| Crystal | Case | Theory | Remark | Adsorption-induced change in the spin magnetic moment of the ferromagnetic slab [μB per molecule] |
|---|---|---|---|---|
| Ni(111) (clean surface) | ordered monolayer of the alcohol C8H18O (R-OH → RO* + ½ H2, R = octyl), surface density 5.5 molecules per nm², 2 in each cell | rev-vdW-DF2 | not checked against measurements; uncertain by about 0.2 μB | 0.1 |